{"formula": "Hf9V4S", "sg": "P63/mmc", "xc": "r²SCAN", "ΔHf [eV atom⁻¹]": -0.23}
{"formula": "Na3Zn2AuO6", "sg": "C2/m", "xc": "r2SCAN shifted to the HSE06 gap", "photon energy hν at the 1 per micron onset of direct absorption [eV]": 3.48, "theoretical blueshift of the absorption onset from the bandgap [eV]": 0.24, "photon energy hν at the 10 per micron onset of direct absorption [eV]": 3.60, "direct absorption coefficient at 589 nm [per μm]": 0.00, "η_max of an ideal 0.5 μm thick solar cell (direct transitions only) [%]": 1.4}
{"formula": "AgCo(SeO3)2", "sg": "Pna21", "xc": "r2SCAN+U", "zz component of the Ag electric-field-gradient tensor in its principal axis system [×10²¹ V/m²]": -6.35, "EFG asymmetry parameter η at the Ag site": 0.71, "zz component of the Co electric-field-gradient tensor in its principal axis system [×10²¹ V/m²]": -2.65, "EFG asymmetry parameter η at the Co site": 0.63, "magnitude of CQ(Co) [MHz]": 26.9, "position of the highest-frequency peak in the cobalt NQR spectrum [MHz]": 5.52}
{"formula": "Na2CrZr2Se6", "sg": "C2/m", "xc": "r²SCAN", "energy above the convex hull [meV per atom]": 16, "atomization energy per atom [eV atom⁻¹]": 4.32, "density ρ [g/cm3]": 4.65}